First-principles data

| compound | symmetry | case | theory | remark | result |
|---|---|---|---|---|---|
| Sn2Ca3O7 | Cmcm | hole carriers | r²SCAN+SOC | - | (S²σ/τ)_max at T = 300 K 7.9 ×10¹⁰ W/(m K² s); (S²σ/τ)_max at T = 600 K 15 ×10¹⁰ W/(m K² s); (S²σ/τ)_max at T = 900 K 19 ×10¹⁰ W/(m K² s) |
| beta-Ag2Te | P21/c | - | r²SCAN+SOC | The undoped crystal's own electrons and holes change the coefficient by 10 μV/K or more up to 10²⁰ per cm³ at 300 K, up to 10²⁰ at 600 K and up to 10²⁰ at 900 K, and the second set's often at heavier doping and lower temperature too. Those values hang on the overlap, and on giving electrons and holes the same relaxation time. r2SCAN can close a real gap. HSE06 gives these bands a gap of 0.03 eV | intrinsic conductivity normalised by the scattering time τ along the axis of highest σ at 300 K 5.4 ×10¹⁸ per Ω m s; intrinsic conductivity normalised by the scattering time τ along the axis of highest σ at 600 K 9.3 ×10¹⁸ per Ω m s; intrinsic conductivity normalised by the scattering time τ along the axis of highest σ at 900 K 14 ×10¹⁸ per Ω m s; intrinsic conductivity per relaxation time σ/τ at 300 K along the second most conductive axis 2.2 ×10¹⁸ per Ω m s; intrinsic conductivity per relaxation time σ/τ at 600 K along the second most conductive axis 4.7 ×10¹⁸ per Ω m s; intrinsic conductivity per relaxation time σ/τ at 900 K along the second most conductive axis 7.6 ×10¹⁸ per Ω m s |
| monoclinic CoSb2 | P21/c | - | r²SCAN+SOC | The undoped crystal's own electrons and holes change the coefficient by 10 μV/K or more up to 10²⁰ per cm³ at 300 K, up to 10²⁰ at 600 K and up to 10²¹ at 900 K, and the second set's often at heavier doping and lower temperature too. Those values, of which some even have their sign reversed, hang on the overlap, and on giving electrons and holes the same relaxation time. HSE06 gives these bands no gap | intrinsic thermopower along the most conductive direction at 300 K -12 μV/K; intrinsic thermopower along the most conductive direction at 600 K -25 μV/K; intrinsic thermopower along the most conductive direction at 900 K -47 μV/K; undoped Seebeck coefficient along the second-best conducting direction at 300 K -14 μV/K; undoped Seebeck coefficient along the second-best conducting direction at 600 K -14 μV/K; undoped Seebeck coefficient along the second-best conducting direction at 900 K -4 μV/K |
| TiHf3O8 | I-42m | Hf 4f, reference: hafnium, in space group 194 | DFT-r2SCAN | - | core-level-to-VBM binding energy difference 14.31 eV; BE shift 0.11 eV; core-level shift in the initial-state approximation -1.72 eV; core-hole screening contribution to the binding energy shift 1.84 eV |
| K2LiAlH6 | R-3m | - | DFT-r2SCAN | without LO-TO splitting | ω_max(Γ) 1545 cm-1 |
| rock-salt NdSb | - | - | DFT-HSE06 | - | undoped Seebeck coefficient at 300 K -3 μV/K; undoped Seebeck coefficient at 600 K -7 μV/K; undoped Seebeck coefficient at 900 K -9 μV/K |
| Cu2SiS3 | Imm2 | - | r²SCAN+SOC | The undoped crystal's own electrons and holes change the coefficient by 10 μV/K or more up to 10¹⁹ per cm³ at 600 K and up to 10²⁰ at 900 K, and the second set's often at heavier doping and lower temperature too. Those values, of which some even have their sign reversed, hang on the gap, and on giving electrons and holes the same relaxation time. r2SCAN usually makes a gap too narrow. HSE06 gives these bands a gap of 1.14 eV | ni(300 K) 1.8e+16 per cm³; ni(600 K) 2.6e+18 per cm³; ni(900 K) 1.8e+19 per cm³ |
| Al2Bi2SrO7 | R32 | - | DFT-r2SCAN | - | peak center of the strongest Raman line 639 cm-1; percentage share of the strongest Raman line in the spectrum's area 34; Raman scattering efficiency S of the strongest mode 200 ×10⁻⁹ per cm per sr; sum of the scattering efficiencies of all Raman lines 600 ×10⁻⁹ per cm per sr; average ion-clamped dielectric constant 3.43 |
| GaBiO3 | Pcca | electron transport | HSE06+SOC | - | thermopower S with 1e+18 carriers/cm³ at 900 K -515 μV/K; thermopower S with 1e+19 carriers/cm³ at 900 K -319 μV/K; thermopower S with 1e+20 carriers/cm³ at 900 K -142 μV/K |
| Ti2NiO5 | C2/c | at 300 K | r²SCAN+U | - | lattice thermal conductivity κL of an individual 100 nm crystallite along the a axis 5.2 W m-1 K-1; intragrain lattice thermal conductivity along b for a grain size of 100 nm 5.4 W m-1 K-1; c-axis lattice thermal conductivity of a single 100 nm grain 6.9 W m-1 K-1 |
| HfMnCu2S4 | I-42m | - | DFT-r2SCAN | - | F_vib(50 K) 35 meV atom⁻¹; F_vib(100 K) 30 meV atom⁻¹; F_vib(200 K) 10 meV atom⁻¹; F_vib(298 K) -20 meV atom⁻¹; F_vib(600 K) -154 meV atom⁻¹; F_vib(1000 K) -390 meV atom⁻¹ |
| Al7BN8 | Cm | - | DFT-r2SCAN | - | conduction-band Fröhlich electron–phonon coupling constant 0.950; conduction-band polaron binding energy 104 meV; conduction-band polaron mass 0.54 m0; Fröhlich α (holes) 1.81; binding energy E_pol of a hole polaron 200 meV; polaron mass for holes 2.3 m0 |
| K2Cu2GeS4 | P2/c | electrons | HSE06+SOC | - | thermopower S with 1e+18 carriers/cm³ at 600 K -478 μV/K; thermopower S with 1e+19 carriers/cm³ at 600 K -285 μV/K; thermopower S with 1e+20 carriers/cm³ at 600 K -128 μV/K; thermopower S with 1e+21 carriers/cm³ at 600 K -69 μV/K |
| AlNiSm3S7 | P63 | - | r²SCAN and HSE06 | signs depend on the cell's orientation | d14 coefficient -0.7 pC/N; d15 coefficient 2.9 pC/N; d31 coefficient 5.8 pC/N; d33 coefficient -15.6 pC/N |
| SrSbO2F | P21/m | at 300 K | DFT-r2SCAN | - | median vg (heat carriers, highest-κ direction) 2.1 km s⁻¹; median τ of heat-carrying phonons along the κ_max direction 3.4 ps |
| BiMnO5As | P-1 | - | r²SCAN+U and HSE06 | - | εs 14 |